{"formula": "Zr4TiMg5", "sg": "#123", "case": "-1% equibiaxial strain in (001)", "xc": "DFT (r2SCAN)", "DOS near EF (about ±0.2 eV) [states/eV per atom]": 0.598, "ΔE vs. the undeformed cell [meV per atom]": 0.820, "average in-plane stress (tensile positive) [GPa]": -0.587}
{"formula": "C2F6Se", "sg": "#11", "case": "at 1.5 gigapascals", "xc": "PET-OMat-S+D3(BJ) (machine-learned potential)", "volume per atom [Å3/atom]": 13.7}
{"formula": "Nb5S2", "sg": "#139", "xc": "rVV10", "DOS near EF (about ±0.2 eV) [states/eV per atom]": 0.736, "Voigt–Reuss–Hill shear modulus [GPa]": 42.90, "Young's modulus (Voigt–Reuss–Hill average) [GPa]": 111.8, "elastic stiffness coefficient c11 [GPa]": 253.9, "elastic stiffness coefficient c12 [GPa]": 121.0, "elastic stiffness coefficient c13 [GPa]": 43.54}
{"formula": "In2TiSe3", "sg": "#11", "xc": "TPSS", "remark": "doubtful: it includes the strain energy of another functional's geometry", "ΔHf [eV per atom]": -0.72}
{"formula": "CsKMgPb", "sg": "#40", "xc": "DFT-PBEsol", "volume per atom [Å3/atom]": 43.2}
{"formula": "Ag2In2S3Te", "sg": "C2", "xc": "DFT (r2SCAN)", "remark": "without LO-TO splitting", "highest phonon wavenumber at q = 0 (without LO–TO splitting) [cm^-1]": 308}
{"formula": "AsSe", "sg": "#14", "case": "-1% [010] uniaxial strain", "xc": "SCAN0", "calculated Eg^dir [eV]": 2.923}
{"formula": "Pt8Cu", "sg": "#139", "xc": "GFN1-xTB (tight binding)", "incompressibility [GPa]": 176}
{"formula": "Fe3Al2Ga", "sg": "#164", "xc": "DFT (r2SCAN)", "remark": "doubtful", "elastic stiffness coefficient c11 [GPa]": 193.4, "elastic stiffness coefficient c12 [GPa]": 71.22, "elastic stiffness coefficient c13 [GPa]": 80.41, "elastic stiffness coefficient c33 [GPa]": 209.0, "elastic stiffness coefficient c44 [GPa]": -115.0, "μ_orb of the most magnetic element [Bohr magnetons]": 0.057}
{"formula": "ScAu4Sn", "sg": "#216", "xc": "DFT (r2SCAN)", "volume per atom [Å3/atom]": 19.9}
{"formula": "Pb3Mg2S5", "sg": "#139", "xc": "PBEsol+SOC", "remark": "doubtful: it includes the strain energy of another functional's geometry", "ΔHf [eV per atom]": -0.78}
{"formula": "rhombohedral ScCuO2", "xc": "GLLB-SC", "remark": "doubtful", "hole effective mass (harmonic mean over directions) [mₑ]": 4.179}
{"formula": "Sn2GeS6", "sg": "R-3", "case": "at 3 GPa", "xc": "hybrid DFT (HSE06)", "calculated Eg^dir [eV]": 2.123}
{"formula": "wurtzite CdTe", "sg": "#186", "case": "shear strain of +1.2% between the [11-20] and [1-100] directions", "xc": "DFT-PBEsol", "hole effective mass (harmonic mean over directions) [mₑ]": 0.172, "ΔE vs. the undeformed cell [meV per atom]": 0.208, "τ_shear [GPa]": 0.163, "lab value": "unstrained CdTe (F-43m): hole mass 0.72 m_e"}
{"formula": "Ta4Nb7", "sg": "P-1", "case": "-1% biaxial strain in the (001) plane", "xc": "DFT-PBEsol", "volume per atom [Å3/atom]": 17.4}
{"formula": "Ge2Ga2S5", "sg": "P-3m1", "xc": "DFT (LDA)", "remark": "doubtful: it includes the strain energy of another functional's geometry", "ΔHf [eV per atom]": -0.53}
{"formula": "Ag2MgGeS2Se2", "sg": "#42", "xc": "MGGAC", "me* [mₑ]": 0.23}
{"formula": "2H-SnS2", "sg": "#164", "xc": "rev-vdW-DF2", "hole effective mass (harmonic mean over directions) [mₑ]": 0.773}
{"formula": "Co2IrPd", "sg": "#11", "xc": "EV93", "calculated bandgap energy [eV]": 0.00}
{"formula": "Ag2Zn2AlGaSe6", "sg": "#1", "case": "uniaxial ε_[010] = -4.5%, ε⊥ = 0", "xc": "DFT (r2SCAN)", "hole effective mass (harmonic mean over directions) [mₑ]": 0.827, "ΔE vs. the undeformed cell [meV per atom]": 15.68, "stress along the uniaxial loading direction (positive for tension) [GPa]": -4.716}
{"formula": "ZnSiN2", "sg": "#166", "xc": "DFT-PBEsol", "DOS near EF (about ±0.2 eV) [states/eV per atom]": 0.191, "average electron speed at the Fermi level [10⁵ m/s]": 2.500}
{"formula": "Nd2Co2Al", "sg": "#71", "case": "at 20 gigapascals", "xc": "DFT-PBEsol", "net magnetization [Bohr magnetons per atom]": 1.11}
{"formula": "face-centered cubic Pd", "case": "-1.5% equibiaxial strain in (111)", "xc": "PBEsol+DMFT", "largest lasting magnetic moment of any d shell in the paramagnetic regime [Bohr magnetons]": 0.138, "maximum equal-time d-shell moment [Bohr magnetons]": 0.740, "m*/m_band": 1.298}
{"formula": "C6H7NO3", "sg": "P21/m", "xc": "HISS", "calculated bandgap energy [eV]": 4.95}